First-principles data

Q: What does rev-vdW-DF2 on r2SCAN+rVV10 geometries give for one H2O molecule in organosilicate glass (SiCOH) with CH3/Si = 1 (Si22C22O33H66 model) (diffusion bottleneck in a single cell, its center 1.41 Å from the closest atom of the guest-free glass, closest contact d(H–O) = 2.10 Å) (remark: not checked against measurements; the glass is a bond-switching model)?
A: The energy barrier for permeation from the gas phase to the highest saddle point on the most favourable path through the glass is 0.15 eV and the diffusion activation energy ED (maximum along the most favourable pathway through the glass, measured from the most stable site) is 0.55 eV.